Simulation summary

[r2SCAN+rVV10] bare, distorted (100) surface of cubic TaN, surface Ta atom (bonded to 5 N, and to N of the adsorbate; 0.1 Å below the adsorbate-free surface's top heavy atom) beside intact adsorbed N2O, adsorbed at an areal density of 0.65/nm² (remark: the thin slab distorts; the surface is metastable, as it has a lower form; at best metastable, as a reacted form is lower): minimum bond distance r_min(Ta–N) = 2.15 Å, longest Ta-N bond distance = 2.67 Å, interatomic distance of the Ta-N bond (substrate to adsorbate) = 1.89 Å